Computed values

## Hf3Ni4Ge4 (hafnium nickel germanide) (Immm)
DFT (r2SCAN) results
Ge 4p orbital occupancy per atom: 3.2
band center ε_4p − EF of occupied Ge states: -4.05 eV

## Ba8Fe8O21 (barium iron oxide) (P1)
r2SCAN+U results
Ba 5p orbital occupancy per atom: 5.9
barium 5p band centre (filled states only, valence band top at zero): -10.96 eV
Fe 3d orbital occupancy per atom: 5.7
iron 3d band centre (filled states only, valence band top at zero): -5.45 eV
O 2p orbital occupancy per atom: 5.2
oxygen 2p band centre (filled states only, valence band top at zero): -2.38 eV

## Sr6Pt2N (strontium platinum nitride) (P2_1/c)
DFT (r2SCAN) results
Pt 5d orbital occupancy per atom: 9.6
band center ε_5d − EF of occupied Pt states: -2.67 eV
N 2p orbital occupancy per atom: 4.9
band center ε_2p − EF of occupied N states: -1.96 eV

## intermetallic Sc6Zn2In (Immm)
DFT (r2SCAN) results
Sc 3d orbital occupancy per atom: 1.9
band center ε_3d − EF of occupied Sc states: -1.08 eV
Zn 3d orbital occupancy per atom: 9.9
band center ε_3d − EF of occupied Zn states: -7.25 eV
In 5s orbital occupancy per atom: 1.3
band center ε_5s − EF of occupied In states: -5.87 eV

## intermetallic CaYPdGa (F-43m)
DFT (r2SCAN) results
Y 4d orbital occupancy per atom: 2.1
band center ε_4d − EF of occupied Y states: -1.92 eV
Pd 4d orbital occupancy per atom: 9.4
band center ε_4d − EF of occupied Pd states: -2.89 eV
Ga 4s orbital occupancy per atom: 1.4
band center ε_4s − EF of occupied Ga states: -6.12 eV

## LiTlPb2Cl6 (lithium thallium lead chloride) (R3)
r2SCAN+rVV10 results
Tl 6s orbital occupancy per atom: 2.0
thallium 6s band centre (filled states only, valence band top at zero): -3.16 eV
Tl 6p orbital occupancy per atom: 0.7
Pb 6s orbital occupancy per atom: 2.0
lead 6s band centre (filled states only, valence band top at zero): -6.18 eV
Pb 6p orbital occupancy per atom: 1.2

## Rb2TlNp2O7 (P-1)
r2SCAN+U results
Np 6d orbital occupancy per atom: 1.7
neptunium 6d band centre (filled states only, valence band top at zero): -3.93 eV
Np 5f orbital occupancy per atom: 3.6
neptunium 5f band centre (filled states only, valence band top at zero): -1.88 eV
O 2p orbital occupancy per atom: 4.6
oxygen 2p band centre (filled states only, valence band top at zero): -2.73 eV

## CsRb2Np3O12 (R-3m)
DFT (r2SCAN) results
Np 5f orbital occupancy per atom: 3.5
neptunium 5f band centre (filled states only, valence band top at zero): -2.16 eV
O 2p orbital occupancy per atom: 4.4
oxygen 2p band centre (filled states only, valence band top at zero): -2.29 eV

## Pr5C2Br8 (P-1)
r2SCAN+rVV10 results
Pr 5d orbital occupancy per atom: 1.9
C 2p orbital occupancy per atom: 3.1
carbon 2p band centre (filled states only, valence band top at zero): -3.92 eV
Br 4p orbital occupancy per atom: 5.3
bromine 4p band centre (filled states only, valence band top at zero): -4.65 eV

## La3Y2Se6 (R-3m)
r2SCAN+rVV10 results
La 5d orbital occupancy per atom: 2.1
La 4f orbital occupancy per atom: 0.2
band center ε_4f − EF of occupied La states: -2.40 eV
Y 4d orbital occupancy per atom: 1.8
Se 4p orbital occupancy per atom: 4.5
band center ε_4p − EF of occupied Se states: -3.93 eV

## intermetallic SrMg6In4 (P-6m2)
DFT (r2SCAN) results
In 5s orbital occupancy per atom: 1.6
band center ε_5s − EF of occupied In states: -5.73 eV
In 5p orbital occupancy per atom: 3.4
band center ε_5p − EF of occupied In states: -2.19 eV

## Li2Ge3Br8 (C2/m)
r2SCAN+rVV10 results
Ge 4s orbital occupancy per atom: 2.0
germanium 4s band centre (filled states only, valence band top at zero): -6.23 eV
Ge 4p orbital occupancy per atom: 1.6
Br 4p orbital occupancy per atom: 5.4
bromine 4p band centre (filled states only, valence band top at zero): -2.48 eV